amorphous Si4O5N2, reaction Si-N + HF → Si-F + H-N of one molecule with one Si-N bond, at one 1.73 Å bond picked as typical, with the attacked Si bonded to 2 O and 2 N, and the leaving N to 3 Si at angles of 131° and 131° to the bond
functional: PBE0-D3(BJ) on r2SCAN+rVV10 geometries
remark: a learned potential made the glass; the highest of 2 saddles; the attacked bond doesn't fully break; a higher saddle may lie on the way
calculated E_LUMO − E_HOMO at Γ for the TS cell: 5.85 eV

silicon-rich amorphous SiN:H network in which H makes up 13% of the atoms (Si52N56H16 cell), reaction Si-Si + H2O → Si-OH + H-Si of one molecule with one Si-Si bond, attack on Si bonded to 3 N and 1 Si at one representative 2.58 Å bond, displacing Si bonded to 3 N and 1 Si at 100°, 117° and 123° to the breaking bond
functional: PBE0-D3(BJ) on r2SCAN+rVV10 geometries
remark: the glass is a bond-switching model
calculated band gap E_g at Γ of the pristine host (no molecule present): 4.09 eV
calculated HOMO–LUMO gap of the reactant-complex cell at Γ: 4.06 eV
calculated zone-center band gap of the reacted supercell: 4.00 eV

borophosphosilicate glass with three B and two P to 14 Si (modelled as Si28B6P4O75), reaction Si-O + H2O → Si-OH + H-O of one molecule with one Si-O bond, at one 1.65 Å bond picked for a low product, with the attacked Si bonded to 4 O, and the leaving O to 1 P and 1 Si at an angle of 137° to the bond
functional: PBE0-D3(BJ) on r2SCAN+rVV10 geometries
remark: the glass is a bond-switching model
calculated band gap E_g at Γ of the pristine host (no molecule present): 7.73 eV
calculated HOMO–LUMO gap of the reactant-complex cell at Γ: 7.76 eV
calculated E_LUMO − E_HOMO at Γ for the TS cell: 6.99 eV
calculated zone-center band gap of the reacted supercell: 7.48 eV

amorphous HfAl2O5, reaction Hf-O + H2O → Hf-OH + H-O of one molecule with one Hf-O bond, at one 3.89 Å bond picked for a low transition state and for a low product, with the attacked Hf bonded to 6 O, and the leaving O to 1 Al and 2 Hf at angles of 64°, 67° and 134° to the bond
functional: PBE0-D3(BJ) on r2SCAN+rVV10 geometries
remark: a learned potential made the glass; the molecule falls apart with next to no barrier; the attacked bond doesn't fully break
calculated zone-center band gap of the reacted supercell: 6.52 eV

organosilicate glass (SiCOH) with CH2 as a quarter of its bridges (modelled as Si32C16O48H32), reaction Si-C + H2 → Si-H + H-C of one molecule with one Si-C bond, at one 1.87 Å bond picked as typical, with the attacked Si bonded to 1 O and 3 C, and the leaving C to 2 H and 2 Si at angles of 109°, 110° and 116° to the bond
functional: PBE0-D3(BJ) on r2SCAN+rVV10 geometries
remark: the glass is a bond-switching model
calculated band gap E_g at Γ of the pristine host (no molecule present): 7.01 eV
calculated HOMO–LUMO gap of the reactant-complex cell at Γ: 7.07 eV
calculated E_LUMO − E_HOMO at Γ for the TS cell: 5.79 eV
calculated zone-center band gap of the reacted supercell: 7.03 eV

H-free a-SiO_xC_y with 9 at.% C (cell composition Si42C10O64), reaction Si-O + HCl → Si-Cl + H-O of one molecule with one Si-O bond, single site chosen for a low-energy transition state: bond length 1.7 Å, Si under attack with 3 O and 1 C neighbors, departing O with 2 Si neighbors and a bond angle of 125°
functional: PBE0-D3(BJ) on r2SCAN+rVV10 geometries
remark: the glass is a bond-switching model
calculated band gap E_g at Γ of the pristine host (no molecule present): 7.16 eV
calculated HOMO–LUMO gap of the reactant-complex cell at Γ: 7.21 eV
calculated E_LUMO − E_HOMO at Γ for the TS cell: 6.59 eV
calculated zone-center band gap of the reacted supercell: 7.42 eV

hydrogenated amorphous silicon, with 10% H (modelled as H12Si108), reaction Si-Si + H2O → Si-OH + H-Si of one molecule with one Si-Si bond, at one 2.37 Å bond picked as typical, with the attacked Si bonded to 4 Si, and the leaving Si to 4 Si at angles of 90°, 96° and 116° to the bond
functional: PBE0-D3(BJ) on r2SCAN+rVV10 geometries
remark: a learned potential made the glass; the highest of 2 saddles; a higher saddle may lie on the way
calculated E_LUMO − E_HOMO at Γ for the TS cell: 1.71 eV

amorphous-phase Y2O3, reaction Y-O + HF → Y-F + H-O of one molecule with one Y-O bond, single reaction site chosen for low E_product, 2.18 Å bond, first shell of attacked Y: 6 O, of leaving O: 3 Y, θ at O = 98° and 110° relative to the bond
functional: PBE0-D3(BJ) on r2SCAN+rVV10 geometries
remark: a learned potential made the glass; the molecule falls apart with no barrier; the attacked bond doesn't fully break
calculated zone-center band gap of the reacted supercell: 6.01 eV

amorphous-phase AlN, reaction Al-N + H2O → Al-OH + H-N of one molecule with one Al-N bond, site: one bond selected for low TS energy, length: 1.86 Å, attacked Al neighbours: 4 N, leaving N neighbours: 4 Al, angles to the bond at N: 86°, 107°, 162°
functional: PBE0-D3(BJ) on r2SCAN+rVV10 geometries
remark: a learned potential made the glass
calculated band gap E_g at Γ of the pristine host (no molecule present): 4.21 eV

amorphous-phase TiO2, reaction Ti-O + HF → Ti-F + H-O of one molecule with one Ti-O bond, attack on Ti bonded to 6 O, cleaving one typical 2.17 Å bond to O that links 3 Ti, at 102° and 112° to that bond
functional: PBE0-D3(BJ) on r2SCAN+rVV10 geometries
remark: a learned potential made the glass
calculated band gap E_g at Γ of the pristine host (no molecule present): 4.96 eV

amorphous MgSiO3, reaction Si-O + H2O → Si-OH + H-O of one molecule with one Si-O bond, at one 1.62 Å bond picked as typical, with the attacked Si bonded to 4 O, and the leaving O to 1 Si and 2 Mg at angles of 98° and 130° to the bond
functional: r2SCAN+rVV10
remark: a learned potential made the glass
calculated band gap E_g at Γ of the pristine host (no molecule present): 4.46 eV
calculated HOMO–LUMO gap of the reactant-complex cell at Γ: 4.61 eV

amorphous-phase Na2Si2O5, reaction Na-O + H2O → Na-OH + H-O of one molecule with one Na-O bond, attack at Na in 6-fold O coordination, breaking a typical 2.2 Å bond to O, which has 1 Si and 3 Na nearest neighbors and bond angles of 93°, 103° and 124° with that bond
functional: PBE0-D3(BJ) on r2SCAN+rVV10 geometries
remark: a learned potential made the glass
calculated band gap E_g at Γ of the pristine host (no molecule present): 6.20 eV
calculated HOMO–LUMO gap of the reactant-complex cell at Γ: 6.18 eV

amorphous-phase Si2N2O, reaction Si-O + H2O → Si-OH + H-O of one molecule with one Si-O bond, single site chosen for a low-energy transition state: bond length 1.63 Å, Si under attack with 3 O and 1 N neighbors, departing O with 2 Si neighbors and a bond angle of 122°
functional: PBE0-D3(BJ) on r2SCAN+rVV10 geometries
remark: a learned potential made the glass
calculated band gap E_g at Γ of the pristine host (no molecule present): 5.91 eV
calculated HOMO–LUMO gap of the reactant-complex cell at Γ: 5.90 eV

amorphous-phase Al2O3, reaction Al-O + H2 → Al-H + H-O of one molecule with one Al-O bond, attack on Al bonded to 5 O, cleaving one typical 1.79 Å bond to O that links 3 Al, at 121° and 129° to that bond
functional: r2SCAN+rVV10
remark: a learned potential made the glass; the attacked bond doesn't fully break; a higher saddle may lie on the way
calculated E_LUMO − E_HOMO at Γ for the TS cell: 3.52 eV

amorphous-phase In2O3, reaction In-O + HF → In-F + H-O of one molecule with one In-O bond, single 2.08 Å bond picked for low TS energy, attacked In 5-fold coordinated by O, leaving O 3-fold coordinated by In with its other bonds at 118° and 119° to this one
functional: PBE0-D3(BJ) on r2SCAN+rVV10 geometries
remark: a learned potential made the glass
calculated band gap E_g at Γ of the pristine host (no molecule present): 2.79 eV

hydrogenated amorphous silicon carbide (SiC:H) with 42% H (modelled as Si40C44H60), reaction Si-CH3 + HCl → Si-Cl + CH4 of one molecule with one Si-CH3 bond, at one 1.88 Å bond picked for a low transition state and as typical, with the attacked Si bonded to 4 C, and the leaving C to 3 H and 1 Si at angles of 106°, 108° and 120° to the bond
functional: r2SCAN+rVV10
remark: the glass is a bond-switching model
calculated band gap E_g at Γ of the pristine host (no molecule present): 3.07 eV
calculated HOMO–LUMO gap of the reactant-complex cell at Γ: 3.08 eV
calculated zone-center band gap of the reacted supercell: 3.02 eV

Si36N22C28H54 model of a-SiCN:H at 39 at% H, reaction Si-CH3 + CH3OH → Si-OCH3 + CH4 of one molecule with one Si-CH3 bond, one site picked for a low-lying TS, d(Si–C) = 1.86 Å, attacked Si bound to 2 N + 2 C, leaving C to 3 H + 1 Si, ∠Si–C–X = 110°, 111°, 112°
functional: r2SCAN+rVV10
remark: the glass is a bond-switching model
calculated band gap E_g at Γ of the pristine host (no molecule present): 3.81 eV
calculated HOMO–LUMO gap of the reactant-complex cell at Γ: 3.91 eV
calculated E_LUMO − E_HOMO at Γ for the TS cell: 3.79 eV
calculated zone-center band gap of the reacted supercell: 3.83 eV

a-SiBCN (8 at.% H, Si28B24N54C8H10 supercell), reaction B-C + H2 → B-H + H-C of one molecule with one B-C bond, attack on B (linked to 2 N, 1 C) with C leaving (linked to 2 B, 2 Si, at 108°/113°/114° to the breaking bond), for one representative linkage of 1.57 Å
functional: PBE0-D3(BJ) on r2SCAN+rVV10 geometries
remark: the glass is a bond-switching model; this glass's gap and easiest reactions may be those of defects
calculated band gap E_g at Γ of the pristine host (no molecule present): 3.82 eV
calculated HOMO–LUMO gap of the reactant-complex cell at Γ: 3.85 eV
calculated E_LUMO − E_HOMO at Γ for the TS cell: 4.44 eV
calculated zone-center band gap of the reacted supercell: 4.30 eV

amorphous Y2Si2O7, reaction Y-O + HF → Y-F + H-O of one molecule with one Y-O bond, at one 2.44 Å bond picked as typical, with the attacked Y bonded to 7 O, and the leaving O to 1 Si and 2 Y at angles of 102° and 136° to the bond
functional: PBE0-D3(BJ) on r2SCAN+rVV10 geometries
remark: a learned potential made the glass
calculated band gap E_g at Γ of the pristine host (no molecule present): 6.63 eV

amorphous-phase Ta2O5, reaction Ta-O + HF → Ta-F + H-O of one molecule with one Ta-O bond, single 2.01 Å bond picked for low TS energy, attacked Ta 5-fold coordinated by O, leaving O 3-fold coordinated by Ta with its other bonds at 100° and 141° to this one
functional: r2SCAN+rVV10
remark: a learned potential made the glass; the attacked bond doesn't fully break
calculated E_LUMO − E_HOMO at Γ for the TS cell: 3.73 eV
calculated zone-center band gap of the reacted supercell: 3.74 eV

amorphous-phase Hf2Si2O5N2, reaction Si-N + HF → Si-F + H-N of one molecule with one Si-N bond, a single 1.7 Å bond taken as typical, Si under attack has 2 Si–O and 2 Si–N bonds, leaving N bridges 3 Si with angles of 122° and 123° to the attacked bond
functional: PBE0-D3(BJ) on r2SCAN+rVV10 geometries
remark: a learned potential made the glass; the attacked bond doesn't fully break
calculated zone-center band gap of the reacted supercell: 4.96 eV

amorphous-phase InGaZnO4, reaction Zn-O + H2O → Zn-OH + H-O of one molecule with one Zn-O bond, for one 1.89 Å bond chosen as representative, with 4 O around the Zn under attack and 2 Ga plus 1 Zn around the leaving O, at 114° and 128° to the bond
functional: PBE0-D3(BJ) on r2SCAN+rVV10 geometries
remark: a learned potential made the glass; the attacked bond doesn't fully break
calculated E_LUMO − E_HOMO at Γ for the TS cell: 3.30 eV
calculated zone-center band gap of the reacted supercell: 3.36 eV

a-SiOCN (11 at.% H, Si40O40N18C10H14 supercell), reaction Si-N + H2O → Si-OH + H-N of one molecule with one Si-N bond, at one 1.75 Å Si–N bond selected for a low-energy product, attacked Si coordinated by 2 O and 2 N, leaving N by 3 Si at 125° and 126° to that bond
functional: r2SCAN+rVV10
remark: the glass is a bond-switching model
calculated band gap E_g at Γ of the pristine host (no molecule present): 4.34 eV
calculated HOMO–LUMO gap of the reactant-complex cell at Γ: 4.37 eV
calculated E_LUMO − E_HOMO at Γ for the TS cell: 4.44 eV
calculated zone-center band gap of the reacted supercell: 4.33 eV

amorphous organosilicate dielectric (SiCOH) containing one -CH3 group per silicon atom (simulated as Si22C22O33H66), reaction Si-CH3 + NH3 → Si-NH2 + CH4 of one molecule with one Si-CH3 bond, at a typical Si–C linkage of 1.83 Å, target Si bonded to 3 O and 1 C, leaving C to 3 H and 1 Si, with Si–C–X angles of 110°, 111° and 111°
functional: PBE0-D3(BJ) on r2SCAN+rVV10 geometries
remark: the glass is a bond-switching model
calculated band gap E_g at Γ of the pristine host (no molecule present): 7.66 eV

amorphous-phase Al3O3N, reaction Al-O + H2O → Al-OH + H-O of one molecule with one Al-O bond, for one typical Al–O bond of length 1.79 Å, Al bound to 2 O and 2 N, departing O bound to 3 Al, Al–O–Al angles of 89° and 131° to this bond
functional: r2SCAN+rVV10
remark: a learned potential made the glass
calculated band gap E_g at Γ of the pristine host (no molecule present): 3.76 eV
calculated HOMO–LUMO gap of the reactant-complex cell at Γ: 3.67 eV

amorphous CaMgSi2O6, reaction Mg-O + H2O → Mg-OH + H-O of one molecule with one Mg-O bond, at one 1.91 Å bond picked as typical, with the attacked Mg bonded to 4 O, and the leaving O to 1 Si, 1 Mg and 1 Ca at angles of 98° and 142° to the bond
functional: PBE0-D3(BJ) on r2SCAN+rVV10 geometries
remark: a learned potential made the glass
calculated band gap E_g at Γ of the pristine host (no molecule present): 6.69 eV
calculated HOMO–LUMO gap of the reactant-complex cell at Γ: 6.77 eV

a-SiO2 after densification, reaction Si-O + HF → Si-F + H-O of one molecule with one Si-O bond, attack on Si bonded to 4 O, cleaving one 1.64 Å bond to O that bridges 2 Si at 123°, site chosen for low product energy
functional: PBE0-D3(BJ) on r2SCAN+rVV10 geometries
remark: the glass is a bond-switching model; a higher saddle may lie on the way
calculated E_LUMO − E_HOMO at Γ for the TS cell: 8.22 eV

OSG (SiCOH) with two methyl groups per three Si atoms (modeled as Si27C18O45H54), reaction Si-O + H2S → Si-SH + H-O of one molecule with one Si-O bond, for one representative 1.63 Å Si–O bond, attacked Si coordinated by 3 O and 1 C, leaving O by 2 Si, Si–O–Si angle 148°
functional: r2SCAN+rVV10
remark: the glass is a bond-switching model
calculated band gap E_g at Γ of the pristine host (no molecule present): 6.12 eV
calculated HOMO–LUMO gap of the reactant-complex cell at Γ: 5.08 eV
calculated E_LUMO − E_HOMO at Γ for the TS cell: 4.70 eV
calculated zone-center band gap of the reacted supercell: 5.00 eV

amorphous-phase HfO2, reaction Hf-O + H2O → Hf-OH + H-O of one molecule with one Hf-O bond, attack on Hf bonded to 7 O, cleaving one typical 2.48 Å bond to O that links 3 Hf, at 96° and 138° to that bond
functional: PBE0-D3(BJ) on r2SCAN+rVV10 geometries
remark: a learned potential made the glass; the search may have missed a lower form
calculated zone-center band gap of the reacted supercell: 6.27 eV

OSG network (SiCOH) of composition Si30C10O55H30 with a third as many CH3 groups as silicon atoms, reaction Si-CH3 + HCl → Si-Cl + CH4 of one molecule with one Si-CH3 bond, at a typical Si–C linkage of 1.83 Å, target Si bonded to 3 O and 1 C, leaving C to 3 H and 1 Si, with Si–C–X angles of 110°, 110° and 112°
functional: r2SCAN+rVV10
remark: the glass is a bond-switching model
calculated band gap E_g at Γ of the pristine host (no molecule present): 6.20 eV
calculated HOMO–LUMO gap of the reactant-complex cell at Γ: 6.11 eV
calculated E_LUMO − E_HOMO at Γ for the TS cell: 4.91 eV
calculated zone-center band gap of the reacted supercell: 6.26 eV

a-SiN:H with 20 at.% H (Si44N62H26 model), reaction Si-N + CH3OH → Si-OCH3 + H-N of one molecule with one Si-N bond, attack on Si bonded to 4 N, cleaving one typical 1.76 Å bond to N that links 3 Si, at 120° and 122° to that bond
functional: r2SCAN+rVV10
remark: the glass is a bond-switching model
calculated band gap E_g at Γ of the pristine host (no molecule present): 4.42 eV
calculated HOMO–LUMO gap of the reactant-complex cell at Γ: 4.39 eV

phosphosilicate glass with one P to eight Si (modelled as Si32P4O74), reaction P-O + NH3 → P-NH2 + H-O of one molecule with one P-O bond, at one 1.59 Å bond picked for a low transition state, with the attacked P bonded to 4 O, and the leaving O to 2 P at an angle of 132° to the bond
functional: PBE0-D3(BJ) on r2SCAN+rVV10 geometries
remark: the glass is a bond-switching model; the highest of 2 saddles; a higher saddle may lie on the way
calculated E_LUMO − E_HOMO at Γ for the TS cell: 6.96 eV